DFT results

According to r²SCAN+rVV10, PuBr<sub>2</sub>Cl<sub>6</sub> in C2/c has a Pu atomic magnetic moment μ(Pu) of 3.81 μB.